* BaSrHf3S8 (space group Cm): GGA-PBEsol εs 19.6
* AlCuZn2 (space group P6_3/mmc): PET-MAD-S 1.6 (machine-learned potential) shear modulus (VRH average) 21.41 GPa, polycrystalline Young's modulus (Hill) 59.68 GPa, single-crystal elastic constant C11 142.7 GPa, single-crystal elastic constant C12 102.4 GPa, single-crystal elastic constant C13 49.90 GPa, single-crystal elastic constant C33 158.6 GPa
* BaCu2Sn2 (space group C2/m): r²SCAN volume 24.3 Å^3/atom
* CsTlO2 (space group R3m): DFT-LDA calculated band gap 1.05 eV
* YCoAl2 (space group Cmcm): SG4 D(E) averaged from about 0.2 eV below to about 0.2 eV above EF 0.741 states/eV per atom
* TiMoC (space group P31m): PET-OMat-S (machine-learned potential) bulk elastic modulus 234 GPa
* BaSi4O9 (space group C2): HSE calculated band gap 6.21 eV
* Ru3CuAl4 (space group Pmmm): GGA-PBEsol (remark: without LO-TO splitting) highest phonon wavenumber at q = 0 (without LO–TO splitting) 406 cm⁻¹
* SnBi4Se7 (space group P-3m1): HLE17 hole effective mass (harmonic mean over directions) 0.366 m_e
* TiVRu2N2 (space group Imm2): PET-OMAD-S (machine-learned potential) wavenumber of the lowest-lying optical phonon at the Brillouin zone centre (negative if imaginary) 85.91 cm⁻¹
* SnHgSe2 (space group R3m): GGA-PBEsol shear modulus (VRH average) 10.64 GPa, polycrystalline Young's modulus (Hill) 30.10 GPa, single-crystal elastic constant C11 81.67 GPa, single-crystal elastic constant C12 40.30 GPa, single-crystal elastic constant C13 44.76 GPa, single-crystal elastic constant C33 112.0 GPa
* Zn2Y2Cu2As3P (space group Cm), +2% biaxial strain in the (001) plane, other dimensions held: r2SCANh+SOC calculated minimum direct energy gap 0.695 eV, energy relative to the unstrained structure 9.302 meV atom⁻¹, average of the two in-plane principal stresses (tension taken as positive) 3.751 GPa